Computed values

Ca4ZnO5 (calcium zinc oxide) (space group I4) by ensemble Monte Carlo (on r2SCAN's valleys corrected by HSE06) => average electron velocity over the first 50 nm at 300 kV/cm 1.05 10⁷ cm/s, electron drift velocity at 300 kV/cm 1.08 10⁷ cm/s
dolomite CaMg(CO3)2 (space group R-3) by r2SCAN+rVV10 => magnetic moment 0.00 Bohr magnetons per atom
Fe3Pd4Cu intermetallic (space group P4/mmm) by r²SCAN => mean atomic volume 13.6 A^3/atom
GaNbO4 (space group C2/m) by DD-RSH-CAM with spin-orbit coupling => theoretical energy band gap 6.49 eV
BaAg3Cd2 (space group P6/mmm), (10-10) surface by r²SCAN => WF 2.59 eV
Mg2ZnS3 (magnesium zinc sulfide) (space group Cmc2_1), temperature: 300 by r²SCAN => LTC in the direction of easiest heat flow at room temperature from the phonon Boltzmann equation at the r2SCAN level 15.87 W/(m·K), isotope-pure κ_ph at room temperature, averaged over directions (BTE, r2SCAN) 14.73 W/(m·K), four-phonon scattering rate of heat-carrying phonons normalized to their total rate at room temperature (Boltzmann equation, r2SCAN functional) 9.5 %, κ-weighted median phonon MFP (r2SCAN, BTE, 300 K) 102.8 nm, phononic thermal conductivity κ_ph parallel to the crystallographic a axis at room temperature from the BTE at the r2SCAN level 12.75 W/(m·K), BTE-calculated b-direction phonon thermal conductivity κ_ph at room temperature in r2SCAN 13.82 W/(m·K)
η-W6Fe6C by r2SCAN+DMFT at 600 K with a fixed double counting => sensitivity of the electrical resistivity to a factor-of-ten decrease in the assumed scattering rate 41 %, electronic thermal conductivity κ_e in the paramagnetic state at 600 K from DMFT 18.9 W/(m·K)
Sr2AlO4 (strontium aluminum oxide) (space group I4/mmm) by r²SCAN => maximum local moment m_max 0.23 Bohr magnetons, saturation magnetization 0.13 T, magnitude of the spin polarisation of the Fermi-level density of states 99 %, energy change from FM to the most stable non-FM ordering 10 meV per magnetic atom
MgCuAs (magnesium copper arsenide) (space group Pnma), (100) facet by r²SCAN (remark: may be polar) => surface energy γ 0.85 J/m^2
SrCa2(PO4)2 (space group R-3) by HSE => magnetic moment 0.00 Bohr magnetons per atom
Sc6In2O (scandium indium oxide) (space group Fm-3m), (110) facet by r²SCAN => WF 3.43 eV
AgMg2InTe4 (silver magnesium indium telluride) (space group I-42m) by r²SCAN => mean atomic volume 33.9 A^3/atom
Sc2CoAgSn2 (space group P3m1) by r2SCAN+rVV10 => ΔH_f -0.47 eV atom⁻¹
Cu2GaAlSe2S2 (space group C2) by HSE => highest Γ-point phonon frequency without LO–TO splitting (HSE06) 421 1/cm, IR intensity of the strongest mode (HSE06) 439 km/mol per formula unit, summed intensity of all IR-active modes per unit volume with the HSE06 hybrid functional 12.48 km/mol per Å³, HSE06 IR intensity ratio I_max/ΣI 22 %
CuMg2AlSe4 (space group I-4) by r2SCAN+rVV10 => crystal density 4.00 g/cm³, decomposition energy (negative if stable) 26 meV atom⁻¹, cohesive energy 3.87 eV atom⁻¹
Cu4W5O17 (space group P-1) by r²SCAN => κ-weighted median phonon MFP (r2SCAN, BTE, 300 K) 15.7 nm, four-phonon scattering rate of heat-carrying phonons normalized to their total rate at room temperature (Boltzmann equation, r2SCAN functional) 16.3 %